| crystal | symmetry | system | method | nearest-neighbour O–Se distance, charge state 0 [Å] | nearest-neighbour O–Mg distance, charge state -2 [Å] |
|---|---|---|---|---|---|
| MgZn7Se8 | F-43m | interstitial O atom (O_i), atomically ordered alloy | HSE06 | 1.82 | 1.96 |